First-principles data

We ran r²SCAN+D4 on AlB7As8 (Pmm2, #25) (remark: doubtful: it includes the strain energy of another functional's geometry) and found that its ΔHf is 0.40 eV per atom.

When BaSrIn4As4 (P-3m1) is calculated with DFT-PBE, the average volume per atom is 30.4 Å³ per atom.

When CoTi (R-3m) is calculated with optB86b-vdW, the average volume per atom is 13.2 Å³ per atom.

We ran PET-OMAD-S (machine-learned potential) on ordered Hf0.5Zr0.5C (P4/mmm, #123) (uniaxial [100] strain of -1.5%) and found that its lowest optical-branch frequency at the BZ center (negative for an imaginary mode) is 164.7 1/cm.